Calculations on Ag<sub>4</sub>InBi (space group No. 216) with SevenNet-l3i5 (machine-learned potential) yield a B<sub>0</sub> of 62 GPa.

With GFN1-xTB (tight binding), we obtain for ordered W<sub>0.5</sub>Mo<sub>0.5</sub>S<sub>0.5</sub>Se<sub>1.5</sub> (space group No. 6) (-0.8% axial strain in the [010] direction) (remark: doubtful: it relaxed to a cell whose proportions differ from the given one's by over 8%) a hole effective mass (harmonic mean over directions) of 1.109 mₑ, an E<sub>strained</sub> − E<sub>unstrained</sub> of 0.589 meV per atom and an applied uniaxial stress (σ > 0 for tension) of -1.270 GPa.